Computed values

- a Ge dangling bond (backed by three Ge) near the interface of Al2O3 on Ge(001), 0.3 Å into the Ge from interface 1, the upper (001) face of Ge against Al2O3: HSE06 (remark: one site in one model; one charge is only metastable; includes a wider rearrangement of the stack; this method failed its lab check on Si and SiC) trap energy E_T − E_V for the +1/-1 transition, referenced to the Ge valence band 0.88 eV
- Ge dangling bond (backed by two Ge and one O) with P in place of the Ge near the interface of HfO2 on Ge(001), d = 0.3 Å into Ge, interface 2: lower Ge(001)/HfO2: HISS (remark: one site in one model; one charge is only metastable; includes a wider rearrangement of the stack; the same calculation in HSE06 missed its lab check) trap energy E_T − E_V for the 0/-2 transition, referenced to the Ge valence band 0.95 eV
- a Ge dangling bond (backed by three Ge) near the interface of GeO2 on Ge(111), 1.0 Å into the Ge from interface 1: HISS (remark: one site in one model; the same calculation in HSE06 failed its lab check on Si and SiC) trap energy E_T − E_V for the 0/-1 transition, referenced to the Ge valence band 0.38 eV